First-principles data

Within rev-vdW-DF2, vacant Te site in free-standing monolayer 2H-MoTe<sub>2</sub> is found to have a most stable charge with Fermi level in mid gap of 0.00 e.

A tungsten–vacancy defect pair (WIn–VGa) in InGaZnO<sub>4</sub> in P2/m, No. 10 (Ga and Zn ordered in rows, charge +1, spin 1/2, on the In site with 6 O at a mean 2.19 Å, about C1 symmetry, nucleus: W with 7 O at 1.79 to 2.41 Å, part of the defect, 4.52 Å from the atom with the most spin) was studied in DD-PBE0 on HSE06 geometries (remark: not fully relaxed), where its net spin on the atom (in its Voronoi cell) equals 0.000 electrons.

Within optB88-vdW//r2SCAN+rVV10, the reaction [C2H2N3]* + MoO2Cl2 → Cl* + [C2H2N3]MoO2Cl at a full inhibitor layer of 1,2,4-triazole (bound by triazole + NH2* → C2H2N3* + NH3; 3.4 per nm²) on NH<sub>2</sub>/NH-terminated amorphous Si<sub>3</sub>N<sub>4</sub> (4.3 NH<sub>2</sub>/nm², 4.3 NH/nm²) (in-plane cell area 1.16 nm²) (remark: not checked against measurements; its edge-sharing tetrahedra may be unusually reactive; one patch of a glass that a learned potential made; the slab has a lower form) is found to have a reaction energy (from the separated reactants to the adsorbed products) of -0.66 eV and a reaction energy (from the separated reactants to the separated products) of 0.47 eV.

A Ti atom (bonded to 1 H at 1.85 Å and 5 N at 2.01 to 2.18 Å; bonded to the added H; in the electrode's outer plane) at interstitial H (1.7 Å into the monoclinic HfO2(010) from the electrode's outer plane) in a stack of (010)-oriented monoclinic HfO<sub>2</sub> between two (001)-oriented TiN electrodes was studied in r2SCAN ΔSCF (remark: atoms' shifts narrowly missed their lab check; one small model of the interface; the stack has a lower, rebuilt form; includes a wider rearrangement of the stack; atoms move off their sites), where its core-level Ti 2p3/2 binding energy (from the Fermi level, calibrated to one measured line) equals 454.88 eV and its core-level Ti 2p binding-energy shift (relative to the mean line inside the electrode without the defect) equals -0.22 eV.

Within ωB97X-D3(BJ), the abstraction SnCl<sub>4</sub>(g) + H(g) → SnCl<sub>3</sub>(g) + HCl(g) is found to have a Hirshfeld charge on the Sn in the first product of 0.51 e, a H-Cl distance (new bond in the second product) of 1.28 Å and a H-Cl Mayer bond order (new bond in the second product) of 0.99.

Within r2SCAN, polar orthorhombic (Pca21) Hf0.5Zr0.5O2 with Nb on 6.25% of the cation sites and N on 3.12% of the anion sites (stress-free, one quasi-random Hf15Zr15Nb2O62N2 cell, single domain, axis 1 the long one and 3 along the polarization as counted from fluorite) (remark: not checked against measurements) is found to have an elastic constant C44 of 90 GPa, an elastic constant C55 of 85 GPa and an elastic constant C66 of 124 GPa.

the reaction O2* → 2 O* on Ru(0001) precovered with 2.5 acac per nm² (1.59 nm² cell, acac: acetylacetonate) was studied in harmonic transition-state theory on RPBE//rev-vdW-DF2 (remark: the barrier may be far too high, as the top wasn't joined to the reactant; any barrier to entering the layer is left out; no saddle, as the path falls straight to the products), where its log10 of the reaction probability per collision from the gas (300 °C, if the layer doesn't block it) equals 0.0.

Within r2SCAN, SnO<sub>2</sub>:Ta (P42/mnm, 2.08% of Sn sites, [Ta] = 5.7×10²⁰ cm⁻³) (regularly spaced neutral dopants, constrained to the pristine r2SCAN cell, no SO coupling) (remark: not checked against measurements) is found to have a shift of the valence band edge on doping (aligned at the host's cores) of -0.020 eV, a spectral weight kept by the valence band edge of 98 %, a share of the valence band edge on Ta of 0.0 %, a shift of the conduction band edge on doping (aligned at the host's cores) of 0.033 eV, a spectral weight kept by the conduction band edge of 99 % and a share of the conduction band edge on Ta of 0.6 %.

Within transition-state theory on r2SCAN+rVV10 (no better than guessing on published processes), the initial uptake of (cyclopentadienyl)tris(dimethylamido)hafnium with no inhibitor on bare C54-TiSi<sub>2</sub>(001) surface relative to amorphous SiO<sub>2</sub> (OH density 4.1 nm⁻²) (precursor partial pressure 10 Pa) (remark: this method missed its lab check on sticking probabilities; first steps on ideal surfaces, not a film's selectivity; one patch of a glass that a learned potential made; the limits are for a further step that takes 1 s or no time; the slab has a lower form; this approach missed its lab check on selectivity; uptake on TiSi2(001) may be too high) is found to have a lower limit of log10 of the uptake rate on TiSi2(001) over that on SiO2 (350 °C) of -1.8 and a upper limit of log10 of the uptake rate on TiSi2(001) over that on SiO2 (350 °C) of 0.0.

The initial uptake of bis(tert-butylimido)bis(dimethylamido)molybdenum after the inhibitor bis(dimethylamino)dimethylsilane (100 Pa; a layer with a one-molecule gap in each cell wherever it stays) on uncovered TiN(100) compared with amorphous SiO<sub>2</sub> having an OH density of 4.1 nm⁻² (precursor partial pressure 10 Pa) was studied in transition-state theory on optB88-vdW//r2SCAN+rVV10 (no better than guessing on published processes) (remark: r2SCAN+rVV10 missed its lab check on sticking probabilities; first steps on ideal surfaces, not a film's selectivity; one patch of a glass that a learned potential made; the slab has a lower form; this approach missed its lab check on selectivity; uptake on SiO2 is rough; uptake on TiN(100) may be too high), where its log10 of the uptake rate on TiN(100) over that on SiO2 (150 °C) equals 2.6, its log10 of the uptake rate on TiN(100) over that on SiO2 (250 °C) equals 4.4 and its log10 of the uptake rate on TiN(100) over that on SiO2 (350 °C) equals 5.6.

H<sub>2</sub>O<sub>2</sub> on the bare NiAl(110) surface (coverage 1.08 per nm², reacted: split into 2 × OH (on Al and Ni), 1 O-O bond opened) was studied in rev-vdW-DF2 (remark: the same calculation in r2SCAN+rVV10 missed its lab check; other products may be lower), where its reactive adsorption energy from the gas (negative if exothermic) equals -5.02 eV.

A Br atom (in Br4Hf; bonded to Hf, and to W of the surface; one of 2 alike) of reacted HfBr4 (split into Br2Hf (on W) and 2 × Br (on W)) on clean (110) surface of tungsten (θ = 0.88 nm⁻²) was studied in r2SCAN ΔSCF on r2SCAN+rVV10 geometries (remark: not checked against measurements; other products may be lower), where its core-level Br 3d5/2 binding-energy shift (relative to Br bonded to Hf in gaseous HfBr4, after adding the adsorbate-free surface's work function) equals -1.82 eV, its initial-state part of the Br 3d5/2 shift (relative to Br bonded to Hf in gaseous HfBr4, after adding the adsorbate-free surface's work function) equals 0.57 eV and its final-state (screening) part of the Br 3d5/2 shift (relative to Br bonded to Hf in gaseous HfBr4, after adding the adsorbate-free surface's work function) equals -2.39 eV.